Computed values

monoclinic Ag3ZnF6 (P2_1/c, monoclinic) / r2SCAN+rVV10 / equilibrium crystal shape (ECS) elongation: 1.076 / Wulff shape flatness: 1.26 / dominant facet family's share of the equilibrium crystal shape (ECS) area: 36 % / mean specific surface energy of the Wulff polyhedron: 0.60 J/m2 / energy of formation for a particle 5 nanometres in size: -1.581 eV per atom
monoclinic Cu2SnSe2S (Cc, monoclinic) / r2SCAN meta-GGA / ΔE_f: -0.36 eV per atom
Ra3LaO4 (C2/m) / DFT (PBEsol) / mean specific surface energy of the Wulff polyhedron: 0.24 J/m2 / dominant facet family's share of the equilibrium crystal shape (ECS) area: 42 % / Wulff shape flatness: 1.319 / equilibrium crystal shape (ECS) elongation: 1.11 / degree of sphericity of the equilibrium crystal habit: 0.83 / energy of formation for a particle 5 nanometres in size: -2.468 eV per atom
monoclinic Bi2WO6 (C2/m, monoclinic) / r2SCAN meta-GGA / calculated density: 9.30 g cm⁻³ / energy relative to competing phases: 20 meV per atom / atomisation energy per atom: 5.09 eV per atom; vs measured: Bi2WO6 (Pca21): density = 9.5 g/cm³